InSb3 (No. 63) was studied in r2SCAN+rVV10, where its field gradient Vzz (In) equals 2.52 ×10²¹ V/m², its field gradient's asymmetry (In) equals 0.29, its quadrupole coupling size (In) equals 47.1 MHz and its highest NQR line (In) equals 7.79 MHz. Rb2NbOCl5 (No. 107) was studied in r2SCAN+rVV10, where its field gradient Vzz (Rb) equals -2.38 ×10²¹ V/m², its field gradient's asymmetry (Rb) equals 0.83, its quadrupole coupling size (Rb) equals 7.70 MHz, its highest NQR line (Rb) equals 4.26 MHz, its field gradient Vzz (Nb) equals -13.8 ×10²¹ V/m² and its field gradient's asymmetry (Nb) equals 0.00. Within r2SCAN+rVV10, CsRb3Ag2Bi2 (No. 6) is found to have a field gradient Vzz (Cs) of -5.49 ×10²¹ V/m², a field gradient's asymmetry (Cs) of 0.10, a quadrupole coupling size (Cs) of 0.455 MHz, a highest NQR line (Cs) of 0.097 MHz, a field gradient Vzz (Ag) of -18.4 ×10²¹ V/m² and a field gradient's asymmetry (Ag) of 0.05. Within DFT-r2SCAN, Nb6NiCu (I4/mmm) is found to have a field gradient Vzz (Ni) of 1.08 ×10²¹ V/m², a field gradient's asymmetry (Ni) of 0.00, a quadrupole coupling size (Ni) of 4.24 MHz, a highest NQR line (Ni) of 2.12 MHz, a field gradient Vzz (Cu) of -1.36 ×10²¹ V/m² and a field gradient's asymmetry (Cu) of 0.00. Within DFT-r2SCAN, La6RhIn3 (No. 58) is found to have a field gradient Vzz (Rh) of -16.4 ×10²¹ V/m² and a field gradient's asymmetry (Rh) of 0.69. Within r2SCAN+U, Tl2MgVCl6 (P21/c) is found to have a field gradient Vzz (V) of 0.083 ×10²¹ V/m², a field gradient's asymmetry (V) of 0.31, a quadrupole coupling size (V) of 0.104 MHz and a highest NQR line (V) of 0.022 MHz. Within DFT-r2SCAN, U2ZrS5 (No. 62) is found to have a field gradient Vzz (Zr) of -5.02 ×10²¹ V/m², a field gradient's asymmetry (Zr) of 0.70, a quadrupole coupling size (Zr) of 21.4 MHz and a highest NQR line (Zr) of 5.94 MHz. Within DFT-r2SCAN, VRhGa (P63/mmc) is found to have a field gradient Vzz (Ga) of 2.32 ×10²¹ V/m², a field gradient's asymmetry (Ga) of 0.00, a quadrupole coupling size (Ga) of 9.58 MHz and a highest NQR line (Ga) of 4.79 MHz. SrY4S6 (No. 63) was studied in DFT-r2SCAN, where its field gradient Vzz (Sr) equals 6.21 ×10²¹ V/m², its field gradient's asymmetry (Sr) equals 0.32, its quadrupole coupling size (Sr) equals 45.8 MHz and its highest NQR line (Sr) equals 7.57 MHz. Sr2Au3In4Ga (No. 115) was studied in DFT-r2SCAN, where its field gradient Vzz (Sr) equals 2.38 ×10²¹ V/m², its field gradient's asymmetry (Sr) equals 0.41, its quadrupole coupling size (Sr) equals 17.6 MHz, its highest NQR line (Sr) equals 2.89 MHz, its field gradient Vzz (Ga) equals -5.56 ×10²¹ V/m² and its field gradient's asymmetry (Ga) equals 0.00. C26H26BrN3O3 (P1) was studied in r2SCAN+rVV10, where its field gradient Vzz (Br) equals 74.1 ×10²¹ V/m², its field gradient's asymmetry (Br) equals 0.09, its quadrupole coupling size (Br) equals 553 MHz and its highest NQR line (Br) equals 277 MHz. Within r2SCAN+rVV10, LiSrYSe3 (No. 12) is found to have a field gradient Vzz (Li) of -0.11 ×10²¹ V/m², a field gradient's asymmetry (Li) of 0.38, a quadrupole coupling size (Li) of 0.107 MHz, a highest NQR line (Li) of 0.055 MHz, a field gradient Vzz (Sr) of 3.05 ×10²¹ V/m² and a field gradient's asymmetry (Sr) of 0.05. TlVW2O8 (No. 164) was studied in r2SCAN+U, where its field gradient Vzz (W) equals 4.49 ×10²¹ V/m² and its field gradient's asymmetry (W) equals 0.08. Sc2CrInC (P4/mmm) was studied in DFT-r2SCAN, where its field gradient Vzz (Sc) equals -9.25 ×10²¹ V/m², its field gradient's asymmetry (Sc) equals 0.11, its quadrupole coupling size (Sc) equals 49.2 MHz, its highest NQR line (Sc) equals 10.5 MHz, its field gradient Vzz (Cr) equals -12.2 ×10²¹ V/m² and its field gradient's asymmetry (Cr) equals 0.00. Zr3Ti2Al4 (No. 12) was studied in DFT-r2SCAN, where its field gradient Vzz (Ti) equals 2.39 ×10²¹ V/m², its field gradient's asymmetry (Ti) equals 0.81, its quadrupole coupling size (Ti) equals 14.3 MHz and its highest NQR line (Ti) equals 2.85 MHz. BaGd2Se4 (No. 62) was studied in r2SCAN+rVV10, where its field gradient Vzz (Ba) equals 1.97 ×10²¹ V/m², its field gradient's asymmetry (Ba) equals 0.83, its quadrupole coupling size (Ba) equals 11.2 MHz and its highest NQR line (Ba) equals 6.23 MHz. Within DFT-r2SCAN, Sr3Cu4Sb4 (No. 71) is found to have a field gradient Vzz (Cu) of 1.39 ×10²¹ V/m², a field gradient's asymmetry (Cu) of 0.88, a quadrupole coupling size (Cu) of 7.40 MHz and a highest NQR line (Cu) of 4.15 MHz. Within DFT-r2SCAN, YbCoGa5 (No. 123) is found to have a field gradient Vzz (Co) of -1.11 ×10²¹ V/m², a field gradient's asymmetry (Co) of 0.00, a quadrupole coupling size (Co) of 11.3 MHz and a highest NQR line (Co) of 2.42 MHz. K3Sc2SbTe6 (No. 12) was studied in r2SCAN+rVV10, where its field gradient Vzz (Sc) equals 0.24 ×10²¹ V/m², its field gradient's asymmetry (Sc) equals 0.23, its quadrupole coupling size (Sc) equals 1.29 MHz, its highest NQR line (Sc) equals 0.275 MHz, its field gradient Vzz (Sb) equals -3.20 ×10²¹ V/m² and its field gradient's asymmetry (Sb) equals 0.02. CsLiCeBr6 (P-31c) was studied in r2SCAN+rVV10, where its field gradient Vzz (Cs) equals -5.19 ×10²¹ V/m², its field gradient's asymmetry (Cs) equals 0.00, its quadrupole coupling size (Cs) equals 0.431 MHz, its highest NQR line (Cs) equals 0.092 MHz, its field gradient Vzz (Li) equals -0.009 ×10²¹ V/m² and its field gradient's asymmetry (Li) equals 0.00. Nb3Si2 (No. 127) was studied in DFT-r2SCAN, where its field gradient Vzz (Si) equals -1.60 ×10²¹ V/m² and its field gradient's asymmetry (Si) equals 0.99. La4Ge2N (No. 64) was studied in DFT-r2SCAN, where its field gradient Vzz (Ge) equals -4.49 ×10²¹ V/m², its field gradient's asymmetry (Ge) equals 0.03, its quadrupole coupling size (Ge) equals 21.3 MHz, its highest NQR line (Ge) equals 3.55 MHz, its field gradient Vzz (N) equals 3.65 ×10²¹ V/m² and its field gradient's asymmetry (N) equals 0.01. Li2CrV3O8 (No. 15) was studied in r2SCAN+U, where its field gradient Vzz (Li) equals 0.046 ×10²¹ V/m², its field gradient's asymmetry (Li) equals 0.71, its quadrupole coupling size (Li) equals 0.044 MHz, its highest NQR line (Li) equals 0.024 MHz, its field gradient Vzz (Cr) equals 1.27 ×10²¹ V/m² and its field gradient's asymmetry (Cr) equals 0.94. Within r2SCAN+rVV10, K6Po2O (No. 164) is found to have a field gradient Vzz (K) of -3.65 ×10²¹ V/m², a field gradient's asymmetry (K) of 0.47, a quadrupole coupling size (K) of 5.32 MHz, a highest NQR line (K) of 2.76 MHz, a field gradient Vzz (Po) of -2.45 ×10²¹ V/m² and a field gradient's asymmetry (Po) of 0.00.